Calculated properties

Within harmonic transition-state theory on r2SCAN+rVV10//rev-vdW-DF2, the reaction SiH3N(CH3)2* → N(CH3)2* + SiH3* on Ni/Si-terminated NiSi(111) precovered with 3.5 N(CH3)2 per nm² (1.16 nm² cell) (remark: the same calculation in rev-vdW-DF2 missed its lab check on clean surfaces' barriers; an adsorbed state may be short-lived; the barrier may be far too high, as the path may not begin at the reactant's lowest pose; the layer rearranges into a higher form than its reference, and a lower one may exist; getting through the layer probably has a higher barrier; may be too fast, as any rise to the separated fragments isn't counted) is found to have a base-10 logarithm of the forward reaction rate constant in s⁻¹ at 200 °C of 4.5, a base-10 logarithm of the forward reaction rate constant in s⁻¹ at 300 °C of 5.4 and a base-10 logarithm of the forward reaction rate constant in s⁻¹ at 400 °C of 6.1.
Within r2SCAN, aluminum antimonide (space group F-43m, no. 216) (in tension along [111], other stresses relaxed) is found to have an effective elastic modulus of the slowest sound wave at tensile strain ε = 15% of 14.8 GPa.
the gas-phase oxygen transfer TaHCp2 + N2O → TaH(O)Cp2 + N2 was studied in transition-state theory with Eckart tunneling on r2SCAN-D4//ωB97X-D3(BJ) (remark: the same calculation in ωB97M-V missed its lab check on rates; needs a change of spin, so may be far slower; another path, which needs no crossing of spins, may set the rate; overstated, as the saddle lies below the reactants; strong spin-orbit coupling is left out; a far lower saddle may exist), where its log10 k_HPL (singlet pathway, T = 100 °C, k in cm³/molecule/s) equals -13.5, its log10 k_HPL (singlet pathway, T = 200 °C, k in cm³/molecule/s) equals -13.7, its log10 k_HPL (singlet pathway, T = 300 °C, k in cm³/molecule/s) equals -13.9 and its log10 k_HPL (singlet pathway, T = 400 °C, k in cm³/molecule/s) equals -14.0.
Within r2SCAN+rVV10, a gain peak (mostly the antisymmetric Si-O stretch of O bonded to two Si) in the infrared difference spectrum (after less before, reacting groups only, field normal to the surface, 20 cm-1 line width) of the step O-H* + SiMe3(NEt2) → O-SiMe2(NEt2)* + CH4 on amorphous SiO2 with 4.1 OH per nm² (1.5 nm² cell) (remark: not checked against measurements; one small patch, and a learned potential made the glass; the product may have lower forms) is found to have a height-matched single-line IR intensity gained per simulation cell of 290 km/mol.
Within HSE06, a vacant As site near the interface of Al2O3 with As-terminated GaAs(001) (3.6 Å into the GaAs from interface 1, the upper As-terminated (001) face of GaAs against Al2O3, at a site bonded to 4 Ga) (remark: one site in one model) is found to have a net spin magnetic moment in charge state -1 of 0.00 Bohr magnetons and a d(Ga–Ga), shortest across the vacancy in the -1 charge state of 2.49 Å.
the aqueous cleavage of the Si-O bond of Si(OH)2-O in the ring Si(OH)2O(SiH2O) (a cluster model of strained SiO2) by F⁻ with NH4⁺ (3 further explicit waters, etchant at 1 mol/L, its parts already together, associative path) was studied in DLPNO-CCSD(T)/CBS//B3LYP-D4 plus ωB97M-V/SMD solvation (remark: this method missed its lab check), where its complexation free energy at 25 °C (reactant complex minus separated reactants) equals 13.7 kJ mol⁻¹, its G(TS1) − G(separated reactants) for Si–F formation at 25 °C equals 25.3 kJ mol⁻¹, its ΔG(INT) vs. separated reactants (adduct, 25 °C) equals -33.5 kJ mol⁻¹, its ΔG‡(TS2) with respect to the separated reactants for Si–O bond scission at 25 °C equals -27.7 kJ mol⁻¹ and its relative Gibbs energy of the post-reaction complex (25 °C, separated reactants as zero) equals -81.2 kJ mol⁻¹.
Within LAK on r2SCAN geometries, an O atom (bonded to 2 Ga and 1 Zn; 2.66 Å from the defect) at an O vacancy holding two H (charge +2; as one H on metal and a hydroxyl; the missing O was bonded to 2 In, 1 Ga and 1 Zn; nearest metals Zn at 2.0 Å, In at 2.2 Å, In at 2.3 Å, Ga at 2.5 Å and In at 3.4 Å) in a-In–Ga–Zn–O with cation ratio In:Ga:Zn = 1:2:1 (remark: such values missed their lab check; a learned potential made the glass) is found to have a C_Q(¹⁷O) of 4.27 MHz.
O interstitial near the amorphous HfO2/amorphous Al2O3 interface (0.9 Å into the amorphous HfO2 from interface 1, bonded to 1 Hf + 1 O at charge +2, bonded to 2 Al + 1 Hf at charge -2) was studied in HSE06 (remark: one site in one model; includes a wider rearrangement of the stack; not converged with the cell's size; this method missed its lab check), where its +2/+1 CTL referenced to the VBM of amorphous HfO2 equals 1.02 eV, its trap depth below the conduction band of amorphous HfO2, +2/+1 transition equals 4.54 eV, its +2/+1 CTL referenced to the VBM of amorphous Al2O3 equals 1.17 eV, its trap depth below the conduction band of amorphous Al2O3, +2/+1 transition equals 4.27 eV, its +1/0 CTL referenced to the VBM of amorphous HfO2 equals 1.64 eV and its trap depth below the conduction band of amorphous HfO2, +1/0 transition equals 3.91 eV.
the reaction Rh(C2H4)2(Cp)* + H* → Rh(C2H4)2* + CpH* on Rh(111) precovered with 12.7 H per nm² (1.57 nm² cell) was studied in harmonic transition-state theory on RPBE//rev-vdW-DF2 (remark: the barrier may be too high, as the path starts above the reactants' lowest state; only an estimate, as no saddle converged; may be too fast, as any rise to the separated fragments isn't counted), where its log₁₀(k_1/s⁻¹), forward step, per site with θ = 1 for each adsorbed reactant, T = 200 °C equals -8.2, its log₁₀(k_1/s⁻¹), forward step, per site with θ = 1 for each adsorbed reactant, T = 300 °C equals -4.4 and its log₁₀(k_1/s⁻¹), forward step, per site with θ = 1 for each adsorbed reactant, T = 400 °C equals -1.8.
Zirconium-site copper (Cu_Zr) in monoclinic zirconium oxide (net spin 1 μB at charge -2 and 0 μB at charge -3) was studied in r2SCAN (remark: such values missed their lab check), where its relaxation energy in charge state -2, from the equilibrium geometry of charge state -3 equals 1.01 eV, its dimensionless Huang–Rhys coupling constant S for the defect relaxing in charge state -2 from its charge -3 geometry equals 25, its effective vibrational energy ħΩ of the charge -2 state along the -2/-3 configuration coordinate equals 34 meV, its relaxation energy in charge state -3, from the equilibrium geometry of charge state -2 equals 0.87 eV, its dimensionless Huang–Rhys coupling constant S for the defect relaxing in charge state -3 from its charge -2 geometry equals 24 and its effective vibrational energy ħΩ of the charge -3 state along the -2/-3 configuration coordinate equals 29 meV.
Within HSE06, interstitial iron near the Si4O5N2/Si(001) heterointerface (0.2 Å into the Si from interface 2, bonded to 1 N + 4 Si at charge +2, bonded to 1 N + 5 Si at charge -1) (remark: one site in one model) is found to have a net spin magnetic moment in charge state +2 of 2 Bohr magnetons, a Fe–N bond length, the shortest bond of the Fe atom, in charge state +2 of 2.109 Å, an IAO partial charge on Fe (charge state +2) of 0.62 e and a largest Hirshfeld atomic magnetic moment, on Fe, in charge state +2 of 2.30 Bohr magnetons.
Within PBEsol on HSE06 geometries, a pair made of fluorine at an interstitial site and silicon-site aluminum (F_i–Al_Si) in 4H-silicon carbide (4H polytype, charge -1, spin 1/2, on the hexagonal site of Si, about C1 symmetry, nucleus: C with 4 Si at 1.87 to 1.89 Å, 2.81 Å from the atom with the most spin) (remark: this charge is never the stable one) is found to have a carbon-13 contact hyperfine coupling of 19.7 MHz, a dipolar ¹³C hyperfine coupling constant T (A∥ = a_iso + 2T) of 6.59 MHz and a Voronoi atomic spin population ρ of 0.063 electrons.
Br-doped Cu(111)/bcc Ta(110) coincidence interface (one solute atom per 0.78 nm², matched at 14:10 surface cells, rotated by 10.2°, Ta strained by 3.1% and -2.7%) was studied in PBEsol (remark: the same calculation in r2SCAN missed its lab check; an idealized interface, with no sites tried inside the Ta; the conductor would break within itself first), where its Rice-Wang ΔW_sep per solute, solute retained on the cleaved Cu surface (< 0 embrittling) equals -3.09 eV.
Within r2SCAN on r2SCAN+rVV10 geometries, a free-standing (111) film of 6 cation layers cut from polar orthorhombic (Pca21) Hf0.5Zr0.5O2 (polar axis c, Hf and Zr in alternate planes, with 1 × (OH⁻ added on the positive face and H⁺ added on the negative face), doped with 1 Sr for Hf and 1 O vacancy per 45 Å² cell, dopants in the middle layers) (remark: not checked against measurements; the doped film is only metastable; includes a rearrangement of a face; sensitive to the arrangement of H; its sign can depend on which middle layer the dopants took) is found to have a ΔE_vac(doped) − ΔE_vac(undoped) with ΔE_vac taken as positive minus negative polar face of 1.06 eV.
Within r2SCAN+rVV10, the etch step (*Ge)2(*SiH)Ge• + HF(g) → (*Ge)2(*SiH)GeF + H(g) (the dangling bond taking F from HF) on Si0.5Ge0.5(100)(2×1) with two H per dimer (one on each atom) (1.22 nm² cell) (remark: one random arrangement of the alloy) is found to have a final-state length of the newly formed Ge–F bond of 1.77 Å.
H diffusion along the Σ5 (001) twist grain boundary in bcc Mo was studied in RPBE (remark: the same calculation in r2SCAN missed its lab check), where its segregation energy from the energetically most favorable site in bulk molybdenum (negative if exothermic) equals -0.86 eV.
Within HSE06-D3(BJ)//r2SCAN+rVV10, the reaction H* + H* → H2(g) (recombinative desorption) at two top atoms that face each other across a trough (Al-H and N-H) on otherwise adsorbate-free AlN(10-10) surface (1.23 nm² cell) (remark: not checked against measurements) is found to have a reaction energy ΔE_r to the isolated products of 1.47 eV, a ΔE(ads. products), pre-desorption reaction energy of 1.15 eV and a desorption energy of the gaseous product of 0.31 eV.
the decomposition of HCHO* to HCO* + H* on the (0001) surface of ruthenium precovered with ethylbenzene at 1.3 molecules per square nanometer (1.59 nm² cell, PhEt: ethylbenzene) was studied in optB88-vdW//rev-vdW-DF2 (remark: the same calculation in rev-vdW-DF2 missed its lab check on clean surfaces' barriers; any barrier to entering the layer is left out), where its apparent activation barrier, referenced to the gas-phase reactant equals -1.28 eV.
V_O near the a-SiO2/β-Ga2O3(-201) interface (3.1 Å into the amorphous SiO2 from interface 2, at a site bonded to 2 Si, Fermi level at the VBM of β-Ga2O3, against O2 molecules) was studied in r2SCAN (remark: one site in one model; includes a wider rearrangement of the stack; its rebonding leaves an atom further out short of a bond; not converged with the cell's size; not checked against measurements), where its defect formation energy in charge state +2 equals 0.98 eV.
One triplet O2 molecule in amorphous-phase Y2Si2O7 (at one cell's lowest site, centred 2.42 Å from the nearest atom of the undisturbed glass, closest contact O to O 2.53 Å) was studied in PBE0-D3(BJ) on r2SCAN+rVV10 geometries (remark: not checked against measurements; a learned potential made the glass; the search can miss sites where the gas takes an electron or reacts), where its solution energy E_sol (gas-phase reference, negative = bound) equals 0.46 eV.
the protolytic elimination of HBr from SiBr2I2 + HI to form SiBrI3 in the gas phase was studied in transition-state theory with Eckart tunneling on PW6B95-D3(BJ)//ωB97X-D3(BJ) (remark: the same calculation in ωB97M-V missed its lab check on rates), where its log₁₀ of the rate coefficient in cm³ molecule⁻¹ s⁻¹ at 100 °C in the high-pressure limit equals -35.9, its log₁₀ of the rate coefficient in cm³ molecule⁻¹ s⁻¹ at 200 °C in the high-pressure limit equals -31.2, its log₁₀ of the rate coefficient in cm³ molecule⁻¹ s⁻¹ at 300 °C in the high-pressure limit equals -28.1 and its log₁₀ of the rate coefficient in cm³ molecule⁻¹ s⁻¹ at 400 °C in the high-pressure limit equals -25.8.
A vacancy of O next to a vacancy of O in monoclinic HfO2 (space group P21/c) (on the O site with 4 Hf neighbours at a mean 2.20 Å and the O site with 4 Hf neighbours at a mean 2.20 Å, net spin 1 μB at charge -1 and 0 μB at charge -2) was studied in r2SCAN (remark: the spin is unsure; the host also self-traps holes; such energies were too low in their lab check), where its vertical PL energy, valence band hole captured by the defect at q = -2 equals 3.90 eV.
wurtzite AlN co-doped with Ca (8.33% of cation sites) and Sn (8.33% of cation sites) (stress-free, one quasi-random Al40Ca4Sn4N48 cell, uniform polarization reversal through the layered hexagonal structure) was studied in r2SCAN+rVV10 (remark: not checked against measurements), where its activation barrier for ferroelectric switching equals 241.9 meV per formula unit, its E_reversed − E_initial (dopants fixed in place) equals 6.4 meV per formula unit and its spontaneous polarization P_s (half the switched charge along c) equals 127.1 μC/cm².
Nb-substituted perovskite KTaO3 (6 Nb on Ta sites per 8 formula units) (one quasi-random cell, stress-free, space group Cm, pseudocubic axes a ≤ b ≤ c) was studied in PBEsol on r2SCAN+rVV10 geometries (remark: not checked against measurements; one mode may be slightly unstable), where its average Born effective charge of Ta along the a axis equals 8.64 e, its bb component of the Born effective charge tensor averaged over Ta sites equals 8.64 e, its average c-axis Born charge of tantalum equals 8.36 e, its average Born effective charge of O along the a axis equals -3.16 e, its bb component of the Born effective charge tensor averaged over O sites equals -3.16 e and its average c-axis Born charge of oxygen equals -3.09 e.
A Ga atom (bonded to 4 O; 2.53 Å from the defect) at an O vacancy with one H 2.1 Å away (charge -1; as H on metal; the missing O was bonded to 2 Ga and 1 Zn; the metals nearest to the vacant site are Ga at 1.4 Å, Ga at 1.4 Å, Zn at 1.9 Å, Ga at 3.8 Å and In at 3.8 Å) in low-density amorphous InGaZnO4 (5.24 g/cm³) was studied in HSE06 on r2SCAN geometries (remark: such values missed their lab check; a learned potential made the glass; metals trap two of the electrons, and in HSE06 such forms are almost never as stable as charge +1), where its NQCC C_Q for Ga-71 equals -16.1 MHz.
The 12 O atoms (those within 4 Å of the defect) at an O vacancy (charge 0; the missing O was bonded to 1 In and 2 Ga; nearest metals Ga at 1.2 Å, In at 2.2 Å, Ga at 2.6 Å, Ga at 2.8 Å and Ga at 3.5 Å) in amorphous InGaO_x (In/Ga = 1/2) was studied in r2SCAN (remark: not checked against measurements; a learned potential made the glass), where its initial-state ⟨E_B(defect) − E_B(no defect)⟩ for the O 1s level of the same atoms equals 0.05 eV.
Within HISS, a pair made of an arsenic vacancy and arsenic-site tellurium (V_As–Te_As) in zinc-blende gallium(III) arsenide (net spin 0 μB at charge +2 and 1 μB at charge +1) (remark: one charge is never the lowest (negative U)) is found to have a configuration coordinate displacement ΔQ for the +2/+1 transition of 5.33 amu^½ Å and a largest shift in atomic position between the relaxed +2 and +1 charge states of 0.57 Å.
a single O2 molecule in an interstitial position in amorphous 1:2 Ga-Zn oxide was studied in HSE06 (remark: a learned potential made the glass; not checked against measurements; it may sooner change its charge at most sites; a lower hop is often missed; one hop doesn't show how mobile it is; the sites that gave a value needn't be typical), where its standard deviation σ over sites neighbouring voids of the smallest energy barrier for O2 to reach another site in one jump in the 0 charge state equals 0.69 eV.
Within r2SCAN, an unsupported nanowire of diameter 0.56 nm with its axis along [10-10], made of Al3Ir (space group P6_3/mmc, no. 194) (12 atoms per repeat, as Al9Ir3) (remark: not checked against measurements; partly reconstructed from the ideal cut) is found to have a per-atom excess energy E_exc vs. bulk (0 K) of 1.245 eV atom⁻¹ and an excess energy per unit nominal surface area at 0 K of 1.83 J m⁻².
Within r2SCAN, interstitial C in RuO2 (space group P42/mnm) (most stable site, C next to 4 O) (remark: run without spin, though r2SCAN would give the crystal moments; rough, from a coarse k-mesh) is found to have a relaxation volume ΔV_rel of 10.3 Å^3.
the reaction Ru(chd)(CO)3* → Ru(chd)(CO)2* + CO* on Al-terminated RuAl(100) precovered with 1.9 CH3CH(CH2)CH3 per nm² (1.61 nm² cell, chd: 1,3-cyclohexadiene) was studied in RPBE//rev-vdW-DF2 (remark: DFT didn't follow the whole path), where its E_TS(covered) − E_TS(clean), both relative to the gas phase equals 0.27 eV.
H in an interstitial site at the commensurate B20 CoSi(001)/TiN(111) interface with Ti termination on the TiN side (one solute atom per 1.15 nm², matched at 6:15 surface cells, rotated by 0°, TiN strained by 1.5% and -2.4%) was studied in PBEsol (remark: the same calculation in r2SCAN missed its lab check; an idealized interface, with no sites tried inside the TiN; the interface was relaxed in a higher electronic state; the conductor would break within itself first), where its ΔW_sep per solute atom (Rice-Wang), solute on the CoSi fracture surface, negative for embrittlement equals 0.08 eV.